Computed values

ωB97M-V//r2SCAN+rVV10 predicts that the reaction Si-H* + SiH3(NSi2H6) → Si-SiH3* + disilazane on Si(100)-(2×1), with one H on each dimer atom (1.18 nm² cell) (remark: not checked against measurements) has a reaction energy (from the separated reactants to the adsorbed products) of -0.07 eV, a reaction energy (from the separated reactants to the separated products) of 0.29 eV and a desorption energy of the gaseous product of 0.36 eV.